Computed values

## Ni₆AuPd₅Co₂ (C2, monoclinic)
r2SCAN meta-GGA results
average DOS within approximately ±0.4 eV of the Fermi level: 0.949 states/eV per atom
spin polarisation near the Fermi level: -72.61 %
largest local magnetic moment (spin contribution): 2.154 μB